First-principles data

An O atom (bonded to 2 In, 1 Ga and 1 Zn at 1.92 to 2.25 Å) in low-density a-InGaZnO<sub>4</sub> (ρ = 4.75 g/cm³) (defect-free, quenched sample 4) was studied in LAK on r2SCAN geometries (remark: such values missed their lab check; a learned potential made the glass), where its ¹⁷O C_Q equals 2.19 MHz.
An O atom (bonded to 2 In, 1 Ga and 1 Zn; 3.92 Å from the defect) at an O vacancy (charge 0; the missing O was bonded to 3 In and 1 Ga; nearest metals Ga at 1.8 Å, In at 2.0 Å, In at 2.4 Å, In at 2.5 Å and Ga at 3.5 Å) in amorphous In-Ga-Zn oxide (In:Ga:Zn = 2:1:2) was studied in HSE06 on r2SCAN geometries (remark: such values missed their lab check; a learned potential made the glass; the sign means little, as η is near 1), where its ¹⁷O C_Q equals -0.97 MHz.
Within HSE06 on r2SCAN geometries, an O atom (bonded to 2 Ga and 1 Zn; 2.55 Å from the defect) at interstitial H (charge -1; as H on metal; nearest metals Ga at 1.6 Å, Zn at 1.8 Å, Zn at 2.8 Å, Ga at 2.9 Å and Ga at 2.9 Å) in amorphous Ga-Zn oxide (Ga:Zn = 1:2) (remark: such values missed their lab check; a learned potential made the glass; usually not the lowest form at this charge) is found to have a ¹⁷O C_Q of -5.15 MHz.
An O atom (bonded to 4 In at 2.07 to 2.42 Å) in amorphous In-Ga-Zn oxide (In:Ga:Zn = 3:1:2) (defect-free, quenched sample 4) was studied in r2SCAN with semicore states (remark: such values missed their lab check; a learned potential made the glass), where its ¹⁷O C_Q equals -3.24 MHz.
An O atom (bonded to 2 In and 2 Ga; 3.03 Å from the defect) at an O vacancy (charge 0; the missing O was bonded to 2 In and 2 Ga; nearest metals Ga at 1.8 Å, In at 1.8 Å, Ga at 2.2 Å, In at 2.8 Å and Ga at 3.5 Å) in non-crystalline In-Ga oxide of metal composition In:Ga = 1:2 was studied in r²SCAN (remark: such values missed their lab check; a learned potential made the glass; includes a lasting rearrangement of the glass), where its ¹⁷O C_Q equals -3.42 MHz and its quadrupolar asymmetry equals 0.43.
An O atom (bonded to 3 In and 1 Ga at 1.82 to 2.38 Å) in non-crystalline In-Ga oxide of metal composition In:Ga = 2:1 (defect-free, quenched sample 2) was studied in r2SCAN with semicore states (remark: such values missed their lab check; a learned potential made the glass; the sign means little, as η is near 1), where its ¹⁷O C_Q equals 2.88 MHz.
Within HSE06 on r2SCAN geometries, an O atom (bonded to 2 In, 1 Ga and 1 Zn at 1.86 to 2.44 Å) in amorphous In-Ga-Zn oxide (In:Ga:Zn = 3:2:1) (defect-free, quenched sample 2) (remark: such values missed their lab check; a learned potential made the glass) is found to have a ¹⁷O C_Q of -3.94 MHz.
Within LAK on r2SCAN geometries, an O atom (bonded to 1 In, 1 Ga and 1 Zn; 2.73 Å from the defect) at interstitial H (charge +1; as a hydroxyl; nearest metals Ga at 2.4 Å, Zn at 2.4 Å, Ga at 2.6 Å, In at 2.9 Å and Ga at 3.1 Å) in amorphous indium gallium zinc oxide with an atomic ratio of In:Ga:Zn = 1:3:6 (remark: such values missed their lab check; a learned potential made the glass) is found to have a ¹⁷O C_Q of 5.15 MHz.
Within HSE06 on r2SCAN geometries, an O atom (bonded to 1 In and 2 Ga at 1.88 to 2.14 Å) in amorphous indium gallium zinc oxide with an atomic ratio of In:Ga:Zn = 4:1:1 (defect-free, quenched sample 4) (remark: such values missed their lab check; a learned potential made the glass) is found to have a ¹⁷O C_Q of 4.46 MHz.
An O atom (of a hydroxyl; neighbours Zn at 1.96 Å (which has 4 O), Zn at 2.10 Å (5 O), Zn at 2.13 Å (4 O); H at 0.981 Å; 0.98 Å from the defect) at interstitial H (charge +1; as a hydroxyl; nearest metals Zn at 2.5 Å, Zn at 2.5 Å, Zn at 2.6 Å, Zn at 2.6 Å and Zn at 2.6 Å) in amorphous In-Zn oxide (In:Zn = 1:3) was studied in LAK on r2SCAN geometries (remark: such values missed their lab check; a learned potential made the glass; includes a lasting rearrangement of the glass), where its ¹⁷O C_Q equals -6.21 MHz and its quadrupolar asymmetry equals 0.32.